{"formula": "ZrTiSi2", "sg": "Pmmm", "xc": "LDA", "density of states within about 0.4 eV of the Fermi level [states/eV per atom]": 0.556}
{"formula": "Co2Ni2In2BiSb", "sg": "Pm", "case": "superlattice, 2/2 stacking", "xc": "vdW-DF-C09", "formation energy [eV/atom]": 0.1}
{"formula": "Pb5SnS6", "sg": "P4/mmm", "xc": "HSE06", "formation energy [eV/atom]": -0.5}
{"formula": "ScSF", "sg": "P4/nmm", "xc": "r2SCAN", "calculated band gap [eV]": 1.1}